crystal & space group & case & theory & remark & result \\
\hline
TiAgGa2 & P4/mmm & on the lattice of ZrAgGa2 & rSCAN & - & calculated band gap Eg 0.00 eV \\
LuSc3N4 & P-43m & - & PBEsol & without LO-TO splitting & maximum zone-center phonon frequency (no LO-TO splitting) 602 cm^-1 \\